{"formula": "NbPtSe2Te2", "case": "2D form", "xc": "PBEsol", "density of states N(E) averaged over approximately EF ± 0.4 eV [states/eV per atom]": 0.494}
{"formula": "InGaAsSb", "sg": "Pmm2", "xc": "PBEsol", "density of states N(E) averaged over approximately EF ± 0.4 eV [states/eV per atom]": 0.069, "E_mix (ref. Ga2AsSb and In2AsSb, both P-4m2) [meV/atom]": 16.72}
{"formula": "La2Ni2Ga", "sg": "Cmmm", "case": "V(La)×, calculated in a cell of 30 atoms", "xc": "r2SCAN+rVV10", "density of states N(E) averaged over approximately EF ± 0.4 eV [states/eV per atom]": 0.718}
{"formula": "Ag6SnSb", "sg": "P4/mmm", "case": "Pb(Sn), sublattice concentration 1/4", "xc": "AM05", "remark": "doubtful", "density of states N(E) averaged over approximately EF ± 0.4 eV [states/eV per atom]": 0.278}
{"formula": "MnAl2", "sg": "Cmcm", "case": "Tl substituting for Al (next to 6 Al and 6 Mn), 1 in 24", "xc": "r2SCAN+rVV10", "remark": "not the ground state", "density of states N(E) averaged over approximately EF ± 0.4 eV [states/eV per atom]": 0.452, "spin polarization near EF [%]": -28.18, "M_tot per cell [μB]": 29.3, "largest local magnetic moment (spin contribution) [μB]": 2.890}
{"formula": "Fe3CoN4", "sg": "P-43m", "xc": "PBEsol", "density of states N(E) averaged over approximately EF ± 0.4 eV [states/eV per atom]": 0.600, "E_mix (ref. CoN and FeN, both F-43m) [meV/atom]": -20.49}
{"formula": "Ta2Mo", "sg": "P-3m1", "case": "Nb substituting for Ta (next to 6 Mo and 2 Ta), 1 in 24", "xc": "r2SCAN+SOC", "density of states N(E) averaged over approximately EF ± 0.4 eV [states/eV per atom]": 0.952}
{"formula": "Li2UN2", "sg": "P-3m1", "case": "Li(U)×, calculated in a cell of 30 atoms", "xc": "HSE06", "density of states N(E) averaged over approximately EF ± 0.4 eV [states/eV per atom]": 0.092, "spin polarization near EF [%]": 95.96, "M_tot per cell [μB]": 7, "largest local magnetic moment (spin contribution) [μB]": 1.564}